| formula | symmetry | system | functional | remark | result |
|---|---|---|---|---|---|
| zinc-blende InP | F-43m | Mg on In's site next to Se on P's site, in its lowest form at each charge | r2SCAN | - | lowest principal elastic dipole moment at charge 0 (positive sign: defect expands the lattice) 1.1 eV; intermediate principal elastic dipole component, charge 0 (sign convention: positive = expansive) 1.7 eV; largest eigenvalue of the defect force-dipole tensor at charge 0 (positive when the defect expands the lattice) 1.7 eV |
| N_O with added H near the a-Al2O3/a-In3GaZn2O8 interface | - | 6.9 Å into the amorphous In3GaZn2O8 from interface 1 | r2SCAN | one site in one model; not checked against measurements | binding energy Eb referenced to an isolated H atom, positive for a bound state, with the defect charge unchanged at 0 4.80 eV; binding energy of H relative to a free H atom (positive if bound), Fermi level at the CBM of amorphous In3GaZn2O8 3.99 eV |
| hafnium zirconate | Pc | Sc(Hf)–Mg(Hf) pair, polar orthorhombic phase, Hf and Zr in alternate (001) planes, charge -1, atom: Sc with 7 O at 2.10 to 2.37 Å, part of the defect | HSE06 ΔSCF on r2SCAN geometries | such values missed their lab check, which had only other elements | Sc 2p BE shift referenced to the scandium-on-hafnium defect with charge -1 0.06 eV |
| monoclinic zirconium oxide | P21/c | O(i)–Hf(Zr) pair, charge +1, spin 1/2, about C1 symmetry, nucleus: Zr with 7 O at 2.07 to 2.27 Å, 3.23 Å from the atom with the most spin | r2SCAN on HSE06 geometries | this charge is never the stable one; the isotropic part is numerically unsure by about 3 MHz; the isotropic part lacks core polarization; in a test radical the isotropic part was over 25% off the all-electron value | a_iso(⁹¹Zr) 3.25 MHz |
| trigonal divanadium nitride | P-31m | point defect Fe(N), the lowest of the inequivalent sites | r2SCAN | not checked against measurements | solution energy of Fe relative to bulk Fe and N2 5.98 eV |
| bulk InSb (F-43m) in which 3.12% of the indium sites are occupied by silicon (impurity density 4.5×10²⁰ cm⁻³) | - | periodic array of neutral dopants, at the undoped r2SCAN+rVV10 lattice, no spin-orbit coupling | TASK on r2SCAN geometries | not checked against measurements; the Fermi level is uncertain; the sampled k-points may miss some valleys | Fermi level position above the CBM 1.039 eV |
| amorphous In-Ga oxide (In:Ga = 2:1) | - | In atom (bonded to 6 O; 3.81 Å from the defect) at an O vacancy holding one H (charge +1; as H on metal; the missing O was bonded to 2 In and 1 Ga; nearest metals Ga at 1.9 Å, In at 2.3 Å, In at 2.6 Å, In at 3.2 Å and In at 3.4 Å) | LAK on r2SCAN geometries | such values missed their lab check, which had only other elements; a learned potential made the glass | ¹¹⁵In C_Q 215 MHz |
| Ge_i in amorphous TaC | - | relaxed from the largest voids, mean over sites | RPBE on r2SCAN geometries | the same calculation in r2SCAN missed its lab check; a learned potential made the glass; an estimate, as the glass settled further at some sites; the glass settled further at some sites; some hops don't start from their lowest state; single hops understate the barrier to diffusion | transition-state solution energy for the easiest hop, relative to bulk germanium 2.33 eV |
| V_O near the interface of amorphous Al2O3 deposited on monolayer WSe2 | - | 1.7 Å into the amorphous Al2O3 from interface 1, total charge +2, reaction: H in the O vacancy + H on a nearby anion → the vacancy + H2 | r2SCAN+rVV10 | one path at one site in one model; may include a change elsewhere in the stack; an end point may not be fully relaxed; the reactants have a lower arrangement; not checked against measurements | reaction energy ΔEr (EFS − EIS) -1.15 eV |
| the reaction Ir(acac)(CO)2* → Ir(acac)(CO)* + CO* on Ir(211) precovered with 7.7 NH per nm² | - | 1.82 nm² cell, acac: acetylacetonate | harmonic transition-state theory on optB88-vdW//rev-vdW-DF2 | the same calculation in rev-vdW-DF2 missed its lab check on clean surfaces' barriers; it may split as it lands; the barrier may be far too high, as the path may not begin at the reactant's lowest pose; the surface itself rearranges; the layer rearranges into a higher form than its reference, and a lower one may exist; may be too fast, as any rise to the separated fragments isn't counted | log10 of the forward rate constant in s⁻¹ at 200 °C 6.3; log10 of the forward rate constant in s⁻¹ at 300 °C 7.4; log10 of the forward rate constant in s⁻¹ at 400 °C 8.2 |
| free-standing brookite TiO2(001) slab with 6 cation layers | - | indexed on a 9.2 × 5.4 × 5.1 Å cell, with 1 × (O replaced by 2 Cl) on each face per 50 Å² cell | r2SCAN on r2SCAN+rVV10 geometries | not checked against measurements; these methods wrongly put other TiO2 phases below rutile | energy with respect to rutile-structured (P42/mnm) bulk and isolated gas-phase HCl and H2O at 0 K 125.4 meV per cation; bulk transformation energy from rutile (P42/mnm) to the polymorph from which the slab was cut -28.7 meV per cation |
| tetragonal ZnMgSe2 | P-4m2 | point defect Ge(Zn), an ordered alloy | r2SCAN+rVV10 | - | net atomic charge of Ge from Bader analysis, defect charge state +2 1.10 e; net atomic charge of Ge from Bader analysis, defect charge state +1 0.86 e; net atomic charge of Ge from Bader analysis, defect charge state 0 0.74 e |
| amorphous In-Zn oxide (In:Zn = 1:2) | - | Zn atom (bonded to 4 O at 1.96 to 2.11 Å), defect-free, quenched sample 5 | r2SCAN | such values missed their lab check; a learned potential made the glass; the sign means little, as η is near 1 | ⁶⁷Zn quadrupole coupling constant (C_Q) 22.6 MHz; electric field gradient asymmetry parameter 0.94 |
| w-ZnS:Cd with Cd at 8.33% of cation sites | - | stress-free, one quasi-random Zn44Cd4S48 cell, uniform polarization reversal through the layered hexagonal structure | r2SCAN+rVV10 | - | mean displacement of the anion sublattice relative to the cation sublattice 1.576 angstrom; effective charge per anion over the polarisation reversal path -1.98 e |
| Ge vacancy near the SiO2/strained Si0.75Ge0.25(110) interface (in-plane lattice parameter of Si) | - | 2.8 Å into the Si0.75Ge0.25 from interface 1, at a site bonded to 4 Si | HSE06 | one site in one model; a metastable level; the defect moves or rebonds away from this site; a nearby site is lower; a lower state of another sort isn't counted; this method missed its lab check; includes rebonding | vertical charge transition level above the Si0.75Ge0.25 VBM (charge +2 → +1) -0.12 eV; mass-weighted structural difference between the equilibrium geometries in charge states +2 and +1 14.1 amu^½ Å |
| gaseous InBr | - | name: indium monobromide | binary-encounter-Bethe (BEB) theory on G0W0 levels//ωB97X-D3(BJ) | not checked against measurements | total electron impact ionisation cross-section at 70 eV 9.21 Å²; total electron impact ionisation cross-section at 100 eV 8.67 Å²; total electron impact ionisation cross-section at 200 eV 6.73 Å²; total electron impact ionisation cross-section at 500 eV 3.98 Å²; total electron impact ionisation cross-section at 1000 eV 2.43 Å² |